DFT results

## ZrSiO4 (space group I41/amd), La on Zr's site next to a vacancy of O, charge +2, spin 1/2, about C1 symmetry, nucleus: Zr with 8 O at 2.05 to 2.31 Å, 2.12 Å from the atom with the most spin
r2SCAN on HSE06 geometries results
remark: the defect's images may have set the spin's place; the isotropic part lacks core polarization; in a test radical the isotropic part was over 25% off the all-electron value
b(⁹¹Zr) (axial hf coupling, A∥ = a + 2b): 0.44 MHz

## ordered Hf₀.₅Zr₀.₅O₂ (space group Pc, #7), Ga–N complex (GaHf–NO), polar orthorhombic phase, Hf and Zr in alternate (001) planes, charge +1, spin 1/2, on the O site with 2 Hf and 1 Zr at a mean 2.11 Å, about C1 symmetry, nucleus: Zr with 7 O at 2.04 to 2.31 Å, 3.08 Å from the atom with the most spin
PBEsol on HSE06 geometries results
remark: the isotropic part lacks core polarization
b(⁹¹Zr) (axial hf coupling, A∥ = a + 2b): -3.44 MHz

## monoclinic ZrO2 (space group P21/c), Y on Zr's site next to interstitial H, charge +1, spin 1/2, about C1 symmetry, nucleus: Zr with 7 O at 2.06 to 2.31 Å, 2.13 Å from the atom with the most spin
r2SCAN on HSE06 geometries results
remark: a lower, rearranged state exists; the isotropic part lacks core polarization; in a test radical the isotropic part was over 25% off the all-electron value
b(⁹¹Zr) (axial hf coupling, A∥ = a + 2b): 0.31 MHz